DFT results

the gas-phase dissociative electron attachment e⁻ + Ni(OH)(acac) → Ni(acac) + OH⁻, acac: acetylacetonato by ωB97M-V//ωB97X-D3(BJ) (remark: not checked against measurements) → thermochemical threshold energy at 0 K 1.83 eV
the gas-phase dissociative electron attachment e⁻ + SiCl3(OH) → SiCl3 + OH⁻ by PBE0-D3(BJ)//ωB97X-D3(BJ) (remark: not checked against measurements) → thermochemical threshold energy at 0 K 3.70 eV
process RhFCl2(g) + e⁻ → RhFCl(g) + Cl⁺(g) + 2e⁻ by r2SCAN-D4//ωB97X-D3(BJ) (remark: not checked against measurements) → thermochemical threshold energy at 0 K 15.62 eV
gas-phase electron-impact dissociative ionization SnH(SiH3) + e⁻ → SiH3⁺ + SnH + 2e⁻ by B2GP-PLYP-D3(BJ)//ωB97X-D3(BJ) (remark: not checked against measurements) → thermochemical threshold energy at 0 K 10.21 eV
the gas-phase ion-pair formation e⁻ + WCp2 → WCp⁺ + Cp⁻ + e⁻ by B2GP-PLYP-D3(BJ)//ωB97X-D3(BJ) (remark: not checked against measurements; a ground state's spin is unsure) → thermochemical threshold energy at 0 K 10.57 eV
the gas-phase dissociative ionization e⁻ + SeO(OH) → Se(OH)⁺ + O + 2 e⁻ by PBE0-D3(BJ)//ωB97X-D3(BJ) (remark: not checked against measurements) → thermochemical threshold energy at 0 K 13.20 eV
gas-phase electron–AlOI collision process yielding the AlI⁺ fragment ion, a neutral O atom and 2 free electrons by PBE0-D3(BJ)//ωB97X-D3(BJ) (remark: not checked against measurements) → thermochemical threshold energy at 0 K 12.88 eV
gas-phase electron–ZnHF collision process yielding the ZnH⁺ fragment ion, a neutral F atom and 2 free electrons by CCSD(T)//ωB97X-D3(BJ) (remark: not checked against measurements) → thermochemical threshold energy at 0 K 13.40 eV
electron-induced dipolar dissociation of gaseous AlH(CF3) into H⁻ and Al(CF3)⁺ by CCSD(T)//ωB97X-D3(BJ) (remark: not checked against measurements) → thermochemical threshold energy at 0 K 9.91 eV
gas-phase dissociative electron attachment e⁻ + nBuOH → CH3CH2CH2CH2O⁻ + H, parent molecule: 1-butanol by r2SCAN-D4//ωB97X-D3(BJ) (remark: not checked against measurements) → thermochemical threshold energy at 0 K 2.52 eV
electron-induced dipolar dissociation of gaseous SO2Cl into O⁻ and SOCl⁺ by r2SCAN-D4//ωB97X-D3(BJ) (remark: not checked against measurements) → thermochemical threshold energy at 0 K 11.96 eV
gas-phase dissociative ionization e⁻ + NHMe → NMe + H⁺ + 2 e⁻, parent molecule: methylaminyl radical by r2SCAN-D4//ωB97X-D3(BJ) (remark: not checked against measurements) → thermochemical threshold energy at 0 K 17.11 eV
gas-phase dissociative electron attachment e⁻ + Zn(OH)(acac) → Zn(acac)⁻ + OH, acac: acetylacetonato by PBE0-D3(BJ)//ωB97X-D3(BJ) (remark: not checked against measurements) → thermochemical threshold energy at 0 K 2.75 eV
gas-phase dissociative ionization e⁻ + AlCl(OiPr) → Al(OiPr)⁺ + Cl + 2 e⁻ by ωB97M-V//ωB97X-D3(BJ) (remark: not checked against measurements) → thermochemical threshold energy at 0 K 11.48 eV
the gas-phase dissociative ionization e⁻ + Zr(OH)2 → Zr(OH)⁺ + OH + 2 e⁻ by B2GP-PLYP-D3(BJ)//ωB97X-D3(BJ) (remark: not checked against measurements; a ground state's spin is unsure) → thermochemical threshold energy at 0 K 11.60 eV
gas-phase dissociative ionization e⁻ + CH2=CF → CF + CH2⁺ + 2 e⁻, parent molecule: 1-fluorovinyl radical by B2GP-PLYP-D3(BJ)//ωB97X-D3(BJ) (remark: not checked against measurements) → thermochemical threshold energy at 0 K 15.56 eV